Calculated properties

## CdS (space group P6₃mc, No. 186), WZ, (0001)[21̄1̄0] shear loading, other σij = 0
r²SCAN results
lowest phonon frequency at 24.5% shear strain (small-supercell wavevectors, translational modes excluded, negative if imaginary): 0.71 THz

## LiF (space group Fm3̄m, No. 225), fully relaxed (110)[11̄0] shear deformation
r²SCAN results
lowest phonon frequency at 7% shear strain (small-supercell wavevectors, translational modes excluded, negative if imaginary): 5.97 THz
lowest phonon frequency at 10.5% shear strain (small-supercell wavevectors, translational modes excluded, negative if imaginary): 2.35 THz

## TaC (space group Fm3̄m, No. 225), fully relaxed (110)[11̄0] shear deformation
r²SCAN results
remark: past the first instability in r2SCAN
lowest phonon frequency at 10.5% shear strain (small-supercell wavevectors, translational modes excluded, negative if imaginary): -1.63 THz
lowest phonon frequency at 17.5% shear strain (small-supercell wavevectors, translational modes excluded, negative if imaginary): -4.32 THz

## CuAl2 (space group I4/mcm), C16 structure, in shear on (110) along [001], other stresses relaxed
r²SCAN results
lowest phonon frequency at 17.5% shear strain (small-supercell wavevectors, translational modes excluded, negative if imaginary): 2.70 THz
lowest phonon frequency at 22.8% shear strain (small-supercell wavevectors, translational modes excluded, negative if imaginary): 0.69 THz

## W₅Si₃ (space group I4/mcm, No. 140), W₅Si₃-type crystal, [001] tensile test, cell otherwise free to relax
r²SCAN results
remark: past the first instability in r2SCAN
lowest phonon frequency at 7.5% tensile strain (small-supercell wavevectors, translational modes excluded, negative if imaginary): -1.77 THz
lowest phonon frequency at 12.5% tensile strain (small-supercell wavevectors, translational modes excluded, negative if imaginary): -3.40 THz
lowest phonon frequency at 20% tensile strain (small-supercell wavevectors, translational modes excluded, negative if imaginary): -4.00 THz
lowest phonon frequency at 30% tensile strain (small-supercell wavevectors, translational modes excluded, negative if imaginary): -3.75 THz

## TaAl3 (space group I4/mmm), D022 structure, under a constant hydrostatic tension of 2 GPa, in tension along [100], other stresses relaxed, stress and strain counted from the hydrostatic state
r²SCAN results
remark: past the first instability in r2SCAN
lowest phonon frequency at 13.8% tensile strain (small-supercell wavevectors, translational modes excluded, negative if imaginary): -0.68 THz

## GaSb (space group F4̄3m, No. 216), relaxed [111] tensile loading at a fixed hydrostatic pressure of −2 GPa, stress and strain measured from equilibrium at that pressure
r²SCAN results
lowest phonon frequency at 12.5% tensile strain (small-supercell wavevectors, translational modes excluded, negative if imaginary): 1.66 THz

## CdTe (space group F4̄3m, No. 216), [221] tensile deformation with full transverse and shear relaxation
r²SCAN results
lowest phonon frequency at 17.5% tensile strain (small-supercell wavevectors, translational modes excluded, negative if imaginary): 0.69 THz

## NiAl (space group Pm3̄m, No. 221), relaxed [100] tensile loading at a fixed hydrostatic pressure of −2 GPa, stress and strain measured from equilibrium at that pressure
r²SCAN results
remark: past the first instability in r2SCAN
lowest phonon frequency at 40% tensile strain (small-supercell wavevectors, translational modes excluded, negative if imaginary): -1.34 THz
lowest phonon frequency at 42.5% tensile strain (small-supercell wavevectors, translational modes excluded, negative if imaginary): -2.17 THz
lowest phonon frequency at 47.5% tensile strain (small-supercell wavevectors, translational modes excluded, negative if imaginary): -3.90 THz
lowest phonon frequency at 52.5% tensile strain (small-supercell wavevectors, translational modes excluded, negative if imaginary): -4.61 THz